Calculated properties

Task: estimate the r2SCAN+rVV10 result for Ca4Te2SeS (P2/m) (at 600 K).
Answer: frequency below which phonons contribute 50% of κ_L 43 cm^-1 and frequency below which phonons contribute 90% of κ_L 112 cm^-1